DFT results

wurtzite GaN, (Si$_{Ga}$ + V$_{Ga}$) complex, C1-symmetric defect with net charge 0 by HSE06 at r2SCAN's lattice (remark: the ground state's spin is unsure) => smallest bond length r(Si–N) at the defect centre 1.697 Å
wurtzite AlN, (Ge$_{Al}$ + Si$_{Al}$) complex, Cs geometry, charge q = -2 by PBEsol at r2SCAN's lattice => shortest Si–N bond length at the defect (72-site supercell, single k-point) 1.671 Å